A Ga atom (bonded to 4 O and 1 H; to 4 O without the defect; 1.68 Å from the defect) at an O vacancy holding two H (charge 0; as two H on metals; the missing O was bonded to 2 Ga and 1 Zn; nearest metals Ga at 1.9 Å, Zn at 2.1 Å, Ga at 2.5 Å, Ga at 3.1 Å and Zn at 3.4 Å) in a-InGaZnO₄ was studied in LAK on r2SCAN geometries (remark: such values missed their lab check; a learned potential made the glass), where its ⁷¹Ga quadrupolar coupling constant C_Q equals 15.2 MHz. Within HSE06 on r2SCAN geometries, a Ga atom (bonded to 4 O; to 5 O without the defect; 2.17 Å from the defect) at an O vacancy holding one H (charge -1; as H on metal; the missing O was bonded to 3 Ga; nearest metals Ga at 1.8 Å, Ga at 1.9 Å, Ga at 2.2 Å, Ga at 3.3 Å and Ga at 3.9 Å) in In-Ga-O in the amorphous phase (In:Ga at. ratio 1:5) (remark: such values missed their lab check; a learned potential made the glass; metals trap two of the electrons, and in HSE06 such forms are almost never as stable as charge +1) is found to have a ⁷¹Ga quadrupolar coupling constant C_Q of 11.4 MHz. A Ga atom (bonded to 5 O at 1.87 to 2.00 Å) in Ga-Zn-O in the amorphous phase (Ga:Zn at. ratio 5:1) (pristine, quenched model 1) was studied in DFT-r2SCAN (remark: such values missed their lab check; a learned potential made the glass), where its ⁷¹Ga quadrupolar coupling constant C_Q equals 10.9 MHz and its EFG asymmetry parameter η equals 0.37. Within HSE06 on r2SCAN geometries, a Ga atom (bonded to 4 O at 1.80 to 1.93 Å) in Ga-Zn-O in the amorphous phase (Ga:Zn at. ratio 2:1) (pristine, quenched model 1) (remark: such values missed their lab check; a learned potential made the glass) is found to have a ⁷¹Ga quadrupolar coupling constant C_Q of 18.0 MHz. A Ga atom (bonded to 4 O; 3.67 Å from the defect) at interstitial H (charge +1; as a hydroxyl; nearest metals Ga at 2.4 Å, Ga at 2.5 Å, Ga at 2.7 Å, Ga at 3.1 Å and Ga at 3.3 Å) in a-Ga₂O₃ was studied in HSE06 on r2SCAN geometries (remark: such values missed their lab check; a learned potential made the glass; includes a lasting rearrangement of the glass; the sign means little, as η is near 1), where its ⁷¹Ga quadrupolar coupling constant C_Q equals 23.0 MHz. Within LAK on r2SCAN geometries, a Ga atom (bonded to 4 O; 3.53 Å from the defect) at an O vacancy holding two H (charge 0; as two H on metals; the missing O was bonded to 3 Ga; nearest metals Ga at 1.8 Å, Ga at 2.0 Å, Ga at 2.4 Å, Ga at 2.8 Å and Zn at 3.2 Å) in amorphous In-Ga-Zn oxide (In:Ga:Zn = 1:4:1) (remark: such values missed their lab check; a learned potential made the glass) is found to have a ⁷¹Ga quadrupolar coupling constant C_Q of 24.1 MHz. Within DFT-r2SCAN, a Ga atom (bonded to 4 O; 3.45 Å from the defect) at interstitial H (charge -1; as H on metal; nearest metals Zn at 1.6 Å, Zn at 1.7 Å, Ga at 2.3 Å, Zn at 2.8 Å and In at 3.1 Å) in amorphous 1:3:6 indium-gallium-zinc oxide (remark: such values missed their lab check; a learned potential made the glass; usually not the lowest form at this charge) is found to have a ⁷¹Ga quadrupolar coupling constant C_Q of -19.8 MHz and an EFG asymmetry parameter η of 0.33. A Ga atom (with a share of the trapped electrons; neighbours O at 1.84, 1.87 and 2.29 Å; nearest metal Ga at 2.48 Å; 1.45 Å from the defect) at an O vacancy (charge 0; the missing O was bonded to 1 In and 2 Ga; nearest metals Ga at 1.4 Å, Ga at 1.7 Å, In at 2.3 Å, Ga at 3.5 Å and Zn at 3.6 Å) in amorphous 2:3:1 indium-gallium-zinc oxide was studied in DFT-r2SCAN (remark: such values missed their lab check; a learned potential made the glass), where its ⁷¹Ga quadrupolar coupling constant C_Q equals 40.1 MHz and its EFG asymmetry parameter η equals 0.41. Within HSE06 on r2SCAN geometries, a Ga atom (bonded to 4 O; to 5 O without the defect; 3.93 Å from the defect) at an O vacancy (charge 0; the missing O was bonded to 1 In and 2 Ga; nearest metals Ga at 1.2 Å, In at 1.9 Å, Ga at 2.1 Å, Ga at 3.3 Å and Zn at 3.4 Å) in amorphous In-Ga-Zn oxide (In:Ga:Zn = 2:1:2) (remark: such values missed their lab check; a learned potential made the glass; it may ionize in a larger cell) is found to have a ⁷¹Ga quadrupolar coupling constant C_Q of 23.2 MHz. A Ga atom (neighbours O at 1.80, 1.83 and 1.85 Å; H at 1.69 Å; nearest metal Ga at 3.11 Å; 1.69 Å from the defect) at an O vacancy holding one H (charge +1; as H on metal; the missing O was bonded to 2 In and 2 Ga; nearest metals Ga at 2.0 Å, In at 2.1 Å, Ga at 2.3 Å, In at 2.7 Å and Ga at 3.3 Å) in amorphous In-Ga oxide (In:Ga = 3:1) was studied in DFT-r2SCAN (remark: such values missed their lab check; a learned potential made the glass; the sign means little, as η is near 1), where its ⁷¹Ga quadrupolar coupling constant C_Q equals -18.3 MHz and its EFG asymmetry parameter η equals 0.93. A Ga atom (bonded to 4 O; 2.71 Å from the defect) at an O vacancy holding one H (charge -1; as H on metal; the missing O was bonded to 1 In, 1 Ga and 2 Zn; nearest metals Zn at 1.6 Å, In at 2.0 Å, In at 2.2 Å, Zn at 2.3 Å and Ga at 3.0 Å) in amorphous 4:2:3 indium-gallium-zinc oxide was studied in DFT-r2SCAN (remark: such values missed their lab check; a learned potential made the glass; it may ionize in a larger cell; metals trap two of the electrons, and in HSE06 such forms are almost never as stable as charge +1), where its ⁷¹Ga quadrupolar coupling constant C_Q equals 20.3 MHz and its EFG asymmetry parameter η equals 0.82. A Ga atom (bonded to 5 O at 1.83 to 1.99 Å) in amorphous In-Ga-Zn oxide (In:Ga:Zn = 1:2:1) (defect-free, quenched sample 1) was studied in DFT-r2SCAN (remark: such values missed their lab check; a learned potential made the glass), where its ⁷¹Ga quadrupolar coupling constant C_Q equals 8.2 MHz and its EFG asymmetry parameter η equals 0.38. A Ga atom (bonded to 5 O; to 4 O without the defect; 2.38 Å from the defect) at interstitial H (charge -1; as a hydroxyl; nearest metals Ga at 2.4 Å, In at 2.6 Å, In at 2.7 Å, In at 3.2 Å and In at 3.2 Å) in amorphous 2:2:1 indium-gallium-zinc oxide was studied in HSE06 on r2SCAN geometries (remark: such values missed their lab check; a learned potential made the glass; metals trap two of the electrons, and in HSE06 such forms are almost never as stable as charge +1; includes a lasting rearrangement of the glass; the sign means little, as η is near 1), where its ⁷¹Ga quadrupolar coupling constant C_Q equals -11.8 MHz. A Ga atom (bonded to 4 O at 1.84 to 1.95 Å) in amorphous 1:3:2 indium-gallium-zinc oxide (pristine, quenched model 3) was studied in DFT-r2SCAN (remark: such values missed their lab check; a learned potential made the glass), where its ⁷¹Ga quadrupolar coupling constant C_Q equals 18.6 MHz and its EFG asymmetry parameter η equals 0.23. A Ga atom (neighbours O at 1.86, 1.87, 1.91, 1.92 and 2.18 Å; nearest metal Zn at 2.85 Å; 2.5 Å from the defect) at interstitial H (charge +1; as a hydroxyl; nearest metals Zn at 2.4 Å, Ga at 2.5 Å, In at 2.6 Å, In at 2.7 Å and In at 2.7 Å) in amorphous In-Ga-Zn oxide (In:Ga:Zn = 2:1:1) was studied in LAK on r2SCAN geometries (remark: such values missed their lab check; a learned potential made the glass), where its ⁷¹Ga quadrupolar coupling constant C_Q equals -16.2 MHz and its EFG asymmetry parameter η equals 0.34. Within DFT-r2SCAN, a Ga atom (bonded to 5 O at 1.86 to 2.03 Å) in In-Ga-O in the amorphous phase (In:Ga at. ratio 1:2) (pristine, quenched model 2) (remark: such values missed their lab check; a learned potential made the glass) is found to have a ⁷¹Ga quadrupolar coupling constant C_Q of -7.8 MHz and an EFG asymmetry parameter η of 0.70. Within LAK on r2SCAN geometries, a Ga atom (bonded to 4 O; 3.59 Å from the defect) at an O vacancy (charge 0; the missing O was bonded to 3 In and 1 Zn; nearest metals In at 1.9 Å, In at 2.0 Å, In at 2.4 Å, Zn at 2.7 Å and Ga at 3.6 Å) in amorphous 4:1:1 indium-gallium-zinc oxide (remark: such values missed their lab check; a learned potential made the glass; it may ionize in a larger cell) is found to have a ⁷¹Ga quadrupolar coupling constant C_Q of -13.1 MHz. Within DFT-r2SCAN, a Ga atom (with a share of the trapped electrons; neighbours O at 1.89, 1.97 and 2.01 Å; nearest metal Zn at 2.45 Å; 1.55 Å from the defect) at an O vacancy (charge 0; the missing O was bonded to 1 Ga and 3 Zn; nearest metals Zn at 1.5 Å, Ga at 1.6 Å, Zn at 2.2 Å, Zn at 2.6 Å and Zn at 2.8 Å) in amorphous In-Ga-Zn oxide (In:Ga:Zn = 1:1:4) (remark: such values missed their lab check; a learned potential made the glass; includes a lasting rearrangement of the glass) is found to have a ⁷¹Ga quadrupolar coupling constant C_Q of -33.2 MHz and an EFG asymmetry parameter η of 0.50. A Ga atom (with a share of the trapped electrons; neighbours O at 1.89, 1.92 and 1.93 Å; nearest metal Ga at 2.47 Å; 1.39 Å from the defect) at an O vacancy (charge 0; the missing O was bonded to 2 Ga and 1 Zn; nearest metals Ga at 1.4 Å, Ga at 1.4 Å, Zn at 2.1 Å, In at 3.1 Å and Zn at 3.2 Å) in amorphous In-Ga-Zn oxide (In:Ga:Zn = 1:1:2) was studied in HSE06 on r2SCAN geometries (remark: such values missed their lab check; a learned potential made the glass), where its ⁷¹Ga quadrupolar coupling constant C_Q equals 18.9 MHz and its EFG asymmetry parameter η equals 0.62. A Ga atom (bonded to 4 O; 3.52 Å from the defect) at an O vacancy holding two H (charge 0; as two H on metals; the missing O was bonded to 4 Zn; nearest metals Zn at 1.7 Å, Zn at 1.8 Å, Zn at 2.8 Å, Zn at 2.9 Å and Zn at 3.7 Å) in Ga-Zn-O in the amorphous phase (Ga:Zn at. ratio 1:5) was studied in HSE06 on r2SCAN geometries (remark: such values missed their lab check; a learned potential made the glass; the sign means little, as η is near 1), where its ⁷¹Ga quadrupolar coupling constant C_Q equals -13.2 MHz.